Computed values

Task: estimate the SevenNet-l3i5 (machine-learned potential) result for Mn3Pt2PdNi6 (space group Pmm2).
Answer: bulk modulus K 174 GPa

Task: estimate the r2SCAN meta-GGA result for hexagonal CuMo₄GeC₂ (space group P6̄m2) (in the Mo₄AuGeC₂ lattice).
Answer: bulk modulus K 167 GPa

Task: estimate the HSE06 hybrid DFT result for tetragonal BiSrCs (space group P4/nmm) (at 3 GPa).
Answer: bulk modulus K 26 GPa

Task: estimate the r2SCAN meta-GGA result for tetragonal CSi₇ (space group P4̄m2).
Answer: bulk modulus K 111 GPa

Q: What does r2SCAN meta-GGA give for BiGaSO6 (space group P312)?
A: The bulk modulus K is 172 GPa.

Task: estimate the PET-MAD-S 1.6 (machine-learned potential) result for trigonal WTiCdO₆ (space group P3̄1c).
Answer: bulk modulus K 133 GPa

Task: estimate the GFN1-xTB (tight binding) result for cubic Ti (space group Fm3̄m).
Answer: bulk modulus K 152 GPa
Experiment gives Ti (P63/mmc) a bulk modulus of 110 GPa (polycrystal, 99.0% Ti, annealed bar).

Task: estimate the HSE06 hybrid DFT result for rhombohedral Cu₂AgBa (space group R3̄m).
Answer: bulk modulus K 43 GPa

Q: What does vdW-DF-C09 give for tetragonal Y₂SrH₈ (space group P4/mmm)?
A: The bulk modulus K is 42 GPa.

Task: estimate the DFT (PBEsol) result for MnNi3Al2 (space group P4/mmm).
Answer: bulk modulus K 171 GPa

Q: What does EAM (force field) give for orthorhombic Ni₄Pt₃Co (space group Imm2)?
A: The bulk modulus K is 205 GPa.

Q: What does HSE06 hybrid DFT give for orthorhombic Al₈P₅As₃ (space group Amm2) (in the Al₈P₅Sb₃ lattice)?
A: The bulk modulus K is 56 GPa.

Q: What does r2SCAN meta-GGA give for trigonal MoNb₃N₂ (space group P3m1)?
A: The bulk modulus K is 250 GPa.

Q: What does MACE-MPA-0 (machine-learned potential) give for monoclinic Mg₆Te₅Se (space group C2/m)?
A: The bulk modulus K is 44 GPa.

Q: What does MACE-MPA-0 (machine-learned potential) give for hexagonal Mn₄GeC₂As (space group P6̄m2)?
A: The bulk modulus K is 73 GPa.

Task: estimate the PET-OMAD-S (machine-learned potential) result for tetragonal Al₂CaTe₄ (space group P4̄2m).
Answer: bulk modulus K 25 GPa

Task: estimate the r2SCAN meta-GGA result for cubic NiLuLiSi (space group F4̄3m).
Answer: bulk modulus K 110 GPa

Q: What does r2SCAN meta-GGA give for tetragonal Sr₂Ra₂SiGe (space group P4̄m2)?
A: The bulk modulus K is 24 GPa.

Q: What does EAM (force field) give for monoclinic Cu₃Au₂ (space group C2/m)?
A: The bulk modulus K is 122 GPa.

Task: estimate the DFT (PBEsol) result for Lu2Ni2O7 (space group Fd-3m) (remark: doubtful: two programs disagree under PBEsol).
Answer: bulk modulus K 214 GPa

Task: estimate the MACE-MPA-0+D3(BJ) (machine-learned potential) result for As2SeS2O2 (space group C2/c).
Answer: bulk modulus K 28 GPa

Q: What does r2SCAN meta-GGA give for LaAu2Zn2 (space group I4/mmm)?
A: The bulk modulus K is 93 GPa.

Q: What does DFT (PBEsol) give for cubic GaMn₂S₄ (space group Fd3̄m) (remark: not the ground state; doubtful: the run may have ended in a false, metastable or unconverged electronic or spin state)?
A: The bulk modulus K is 3 GPa.

Q: What does PET-OMat-S (machine-learned potential) give for TiNbV2N4 (space group P4/mmm)?
A: The bulk modulus K is 278 GPa.

Q: What does SevenNet-0 (machine-learned potential) give for hexagonal Hf₂CSb (space group P6₃/mmc)?
A: The bulk modulus K is 123 GPa.

Q: What does HSE06 hybrid DFT give for orthorhombic Pt₂Nb₃Ta₃ (space group Pmm2)?
A: The bulk modulus K is 234 GPa.

Q: What does DFT (PBEsol) give for tetragonal Ir₂SrSi₂ (space group I4/mmm)?
A: The bulk modulus K is 127 GPa.

Task: estimate the DFT (PBEsol) result for rhombohedral GaYB₂O₆ (space group R3̄).
Answer: bulk modulus K 171 GPa

Task: estimate the SevenNet-l3i5 (machine-learned potential) result for NiAu6In2 (space group C2/m).
Answer: bulk modulus K 110 GPa

Q: What does MACE-MPA-0 (machine-learned potential) give for orthorhombic Hg₂Mg₂S₃Se (space group Cmm2)?
A: The bulk modulus K is 48 GPa.

Q: What does PET-MAD-S 1.6 (machine-learned potential) give for monoclinic In₅P₃As₂ (space group C2)?
A: The bulk modulus K is 61 GPa.

Task: estimate the SevenNet-0 (machine-learned potential) result for cubic AuNi₃N (space group Pm3̄m).
Answer: bulk modulus K 138 GPa